Simulation summary

formula	system	method	mean length of the stretching bonds [Å]
low-cristobalite SiO2(101) (single-silanol coverage: 4.9 nm⁻²)	band of the Si-O stretch of OH bonded to Si (mixed with the bend of OH bonded to Si; motion of the slab's own bonds; the lower in wavenumber of 2 such; one mode per cell) at the reacting site before the step Zr-O-H* + Hf(NMe2)4 → Zr-O-Hf(NMe2)3* + HNMe2 (earlier: ZrCl4 binds at O-H and loses Cl as HCl, then H2O replaces the grafted group's Cl with OH, releasing HCl (three times)), simulation cell of 1.6 nm²	rev-vdW-DF2	1.628